a collision-limit estimate on ωB97M-V//PBE0-D3(BJ) gives the gas-phase reaction [WOCl4]2 → 2 WOCl4 (remark: not checked against measurements; at the collision or kT/h limit) a log10 of an upper bound on the high-pressure rate constant in s⁻¹ (200 °C) of 13.0.

PBEsol + non-self-consistent spin-orbit coupling gives a freestanding [110]-oriented nanowire, 0.98 nm in diameter, of Pt [Fm-3m] (14 atoms/cell, 300 K, I ∥ wire axis) (remark: not checked against measurements) a ballistic conductance of 12.9 G₀, a ballistic conductance per cross-sectional area of 1.32 ×10¹⁵ S/m², a ratio to the bulk's ballistic conductance per area of 0.749 and a ratio to the bulk's conductivity (at the same constant relaxation time) of 0.519.

transition-state theory on optB88-vdW//r2SCAN+rVV10 gives the reaction Hf(MeCp)2Me(OMe) → Hf(MeCp)2(OMe)* + Me* (Hf(MeCp)2Me(OMe) = methoxo(methyl)bis(methylcyclopentadienyl)hafnium) at a full inhibitor layer of 3-hexyne (bound by hexyne → C6H9* + ½ H2; 3.4 per nm²) on bare W(110) surface (lateral cell area 1.48 nm², under 10 Pa of gas) (remark: not checked against measurements; with estimated vibrations) a log10 of the rate constant of the reaction from the adsorbed state in s⁻¹ (250 °C) of -17.5.

LAK predicts that TaIrSi [Pnma] (relaxed using the r2SCAN functional, b the shortest axis and c the longest) has a mean Fermi velocity of 3.73 ×10⁵ m/s.